Simulation summary

According to DD-PBE0 on HSE06 geometries, a nearest-neighbor In_Hf–Li_i pair in monoclinic hafnium(IV) oxide (space group P2_1/c, no. 14) (charge +1, spin 1/2, about C1 symmetry, nucleus: O with 2 Hf at 2.07 to 2.11 Å, 1 In at 2.28 Å and 1 O at 2.33 Å, 2.33 Å from the atom with the most spin) has an isotropic ¹⁷O hyperfine coupling a of -48.0 MHz, an axial ¹⁷O hyperfine coupling b (A∥ = a + 2b) of -69.7 MHz, a quadrupole coupling eQVzz/h of ¹⁷O of -8.45 MHz and a net spin on the atom (in its Voronoi cell) of 0.432 electrons.
At the r²SCAN on HSE06 geometries level, a nearest-neighbor Cl_O–Hf_Al pair in α-aluminum(III) oxide (charge +1, spin 1/2, about C1 symmetry, nucleus: O with 3 Al at 1.81 to 1.96 Å and 1 Hf at 2.01 Å, 2.01 Å from the atom with the most spin) (remark: in a test radical the isotropic part was over 25% off the all-electron value) shows an isotropic ¹⁷O hyperfine coupling a of -4.10 MHz and an axial ¹⁷O hyperfine coupling b (A∥ = a + 2b) of -6.43 MHz.
At the DD-PBE0 on HSE06 geometries level, a nearest-neighbor Ga_Zr–Ti_Zr pair in monoclinic zirconium(IV) oxide (space group P2_1/c, no. 14) (charge 0, spin 1/2, about C1 symmetry, nucleus: O with 3 Zr at 2.05 to 2.15 Å, 2.66 Å from the atom with the most spin) (remark: a lower, rearranged state exists) shows an isotropic ¹⁷O hyperfine coupling a of -3.43 MHz, an axial ¹⁷O hyperfine coupling b (A∥ = a + 2b) of -4.35 MHz, a quadrupole coupling eQVzz/h of ¹⁷O of -0.86 MHz and a net spin on the atom (in its Voronoi cell) of 0.023 electrons.